With HSE06, we obtain for Zn substituting for Ga (site 3 of 4) in Ga4B3As7 in Cm (1 in 12) (remark: doubtful) a net spin moment of the cell of 0.000 μB and a largest spin moment on one atom of 0.000 μB.
With PBEsol, we obtain for a neutral Ge vacancy in Nb2Mn3Ge in R-3m (24-atom cell) (remark: doubtful) a net spin moment of the cell of 7.204 μB.